{"compound": "Ti₄TaOs", "space_group": "C2/m", "method": "DFT-r2SCAN", "remark": "the magnetic order is undecided", "magnetic moment [Bohr magnetons per atom]": 0.00}
{"compound": "NaV3O8", "space_group": "P21/m", "method": "r2SCAN+rVV10", "magnetic moment [Bohr magnetons per atom]": 0.00}
{"compound": "MnPd5", "space_group": "P-62m", "method": "DFT-r2SCAN", "remark": "the magnetic order is undecided", "magnetic moment [Bohr magnetons per atom]": 0.93}
{"compound": "La4Sn2I3", "space_group": "P-3m1", "method": "r2SCAN+rVV10", "magnetic moment [Bohr magnetons per atom]": 0.00}
{"compound": "Zr2Pd", "space_group": "Cmcm", "method": "DFT-r2SCAN", "magnetic moment [Bohr magnetons per atom]": 0.00}
{"compound": "antiperovskite Sr₃GeO", "space_group": "Pnma", "method": "PBE0", "magnetic moment [Bohr magnetons per atom]": 0.00}
{"compound": "Zr₃GeN", "space_group": "Cmcm", "method": "DFT-r2SCAN", "magnetic moment [Bohr magnetons per atom]": 0.00}
{"compound": "AgMgInSe₃", "space_group": "Cm", "method": "DFT-r2SCAN", "magnetic moment [Bohr magnetons per atom]": 0.00}